CuNbO3 in R-3c was studied in DFT-r2SCAN, where its ratio of bulk to shear moduli (K/G) equals 3.78, its longitudinal sound velocity vL equals 7.09 km s⁻¹, its transverse sound velocity equals 3.13 km s⁻¹, its Debye sound velocity vD equals 3.54 km s⁻¹, its Debye temperature (ΘD) equals 473 K and its theoretical minimum κL equals 1.5 W/(m·K). Within DFT-r2SCAN, Zn4Au3Ba2Ge in P-4m2 (remark: metallic, and in good metals electrons carry most of the heat) is found to have a ratio of bulk to shear moduli (K/G) of 4.06, a longitudinal sound velocity vL of 3.10 km s⁻¹, a transverse sound velocity of 1.34 km s⁻¹, a Debye sound velocity vD of 1.51 km s⁻¹, a Debye temperature (ΘD) of 159 K and a theoretical minimum κL of 0.40 W/(m·K). Within DFT-r2SCAN, Bi2CrHf6 in P-62m (remark: metallic, and in good metals electrons carry most of the heat) is found to have a ratio of bulk to shear moduli (K/G) of 2.07, a longitudinal sound velocity vL of 3.68 km s⁻¹, a transverse sound velocity of 1.99 km s⁻¹, a Debye sound velocity vD of 2.22 km s⁻¹, a Debye temperature (ΘD) of 237 K and a theoretical minimum κL of 0.54 W/(m·K). Within r2SCAN+rVV10, La8As3PS4 in R-3m (remark: metallic, and in good metals electrons carry most of the heat) is found to have a ratio of bulk to shear moduli (K/G) of 1.74, a longitudinal sound velocity vL of 4.95 km s⁻¹, a transverse sound velocity of 2.83 km s⁻¹, a Debye sound velocity vD of 3.14 km s⁻¹, a Debye temperature (ΘD) of 311 K and a theoretical minimum κL of 0.65 W/(m·K).